{"compound": "ordered In0.5Al0.5P", "space_group": "P-4m2", "system": "Y_{Al} center", "method": "DD-RSH-CAM", "nearest-neighbour distance d_NN of Y (neighbour: P), charge 0 [angstrom]": 2.67, "displacement of Y from the lattice site in charge state 0 [angstrom]": 0.01}